DFT results

| Crystal | Space group | Method | Calculated band-gap energy [eV] |
|---|---|---|---|
| ordered Sn$_{0.25}$Ge$_{0.75}$O$_2$ | P3$_2$21 | HSE06 hybrid DFT | 4.66 |